Simulation summary

GaAl2Sb3 (space group Cc)
functional: r2SCAN+rVV10
formation energy per atom: -0.2 eV atom⁻¹

Mo2Rh2Pt5 (space group C2/m)
functional: r²SCAN
formation energy per atom: -0.3 eV atom⁻¹

RuMnLaGe2 (space group I-4m2)
functional: r²SCAN
formation energy per atom: -0.7 eV atom⁻¹

Ga2IrNiCo2Mn2 (space group P-4m2)
functional: r²SCAN
formation energy per atom: -0.4 eV atom⁻¹

PtPd8As2 (space group C2/m)
functional: r²SCAN
formation energy per atom: -0.2 eV atom⁻¹

RuNi14Ge (space group Amm2)
functional: r²SCAN
formation energy per atom: 0.0 eV atom⁻¹

DyPt4In (space group F-43m)
functional: r²SCAN
formation energy per atom: -0.9 eV atom⁻¹

C9H10ClF2NPd (space group P-1)
functional: r2SCAN+rVV10
formation energy per atom: -0.3 eV atom⁻¹